Task: estimate the rev-vdW-DF2 result for solid Rh2(C8H10F3N2)4 (C8H10F3N2 has SMILES CC(C)(C)c1cc(C(F)(F)F)[n-]n1) (ordered representation of a disordered molecular crystal, in space group I41/a, primitive cell containing 2 formula units).
Answer: average Rh–N bond length 2.048 Å, mean bridged Rh-Rh distance 2.319 Å, min. intermol. F-H dist. 2.39 Å, min. intermol. F-C dist. 3.14 Å and min. intermol. C-H dist. 2.98 Å